formula & symmetry & case & theory & remark & result \\
\hline
zincblende gallium(III) phosphide & F$\bar{4}$3m & Mg$_\text{Ga}$–S$_\text{P}$ pair, q = 0 & r2SCAN meta-GGA & such values missed their lab check, which had only other elements; one k-point can split like atoms by about 0.3 eV & initial-state Ga 2p binding-energy shift from the perfect crystal (mean over 3 atoms 3.0 Å from the defect's centre) 0.50 eV; initial-state P 2p binding-energy shift from the perfect crystal (mean over 3 atoms 3.1 Å from the defect's centre) -0.64 eV; initial-state P 2p binding-energy shift from the perfect crystal (mean over 5 atoms 4.0 Å from the defect's centre) 0.10 eV; initial-state P 2p binding-energy shift from the perfect crystal (mean over 3 atoms 4.8 Å from the defect's centre) 0.12 eV; initial-state Ga 2p binding-energy shift from the perfect crystal (mean over 2 atoms 5.0 Å from the defect's centre) -0.13 eV \\
beta-Ga2O3 & C2/m & Be on Ga's site next to Hf on Ga's site, charge 0, on the Ga site with 6 O at 1.94 to 2.08 Å and the Ga site with 4 O at 1.84 to 1.87 Å & r2SCAN meta-GGA & such values missed their lab check, which had only other elements & initial-state Ga 2p binding-energy shift from the perfect crystal (one atom 2.7 Å from the defect's centre, the lower in value of 2 sorts there) 0.06 eV; initial-state Ga 2p binding-energy shift from the perfect crystal (one atom 2.7 Å from the defect's centre, the higher in value of 2 sorts there) 0.16 eV; initial-state Ga 2p binding-energy shift from the perfect crystal (one atom 3.9 Å from the defect's centre, the lower in value of 2 sorts there) -0.15 eV; initial-state Ga 2p binding-energy shift from the perfect crystal (one atom 3.9 Å from the defect's centre, the higher in value of 2 sorts there) 0.17 eV; initial-state Ga 2p binding-energy shift from the perfect crystal (one atom 4.1 Å from the defect's centre) -0.11 eV; initial-state Ga 2p binding-energy shift from the perfect crystal (mean over 2 atoms 4.2 Å from the defect's centre) 0.16 eV \\
wurtzite gallium(III) nitride & - & point defect Ir$_\text{i}$, q = -1 & r2SCAN meta-GGA & such values missed their lab check, which had only other elements & initial-state Ga 2p binding-energy shift from the perfect crystal (one atom 2.2 Å from the defect's centre) -0.03 eV; initial-state Ga 2p binding-energy shift from the perfect crystal (mean over 2 atoms 2.4 Å from the defect's centre) -0.62 eV; initial-state Ga 2p binding-energy shift from the perfect crystal (mean over 2 atoms 2.5 Å from the defect's centre) -0.73 eV; initial-state Ga 2p binding-energy shift from the perfect crystal (one atom 3.0 Å from the defect's centre) -0.50 eV; initial-state Ga 2p binding-energy shift from the perfect crystal (mean over 2 atoms 3.6 Å from the defect's centre) -0.58 eV \\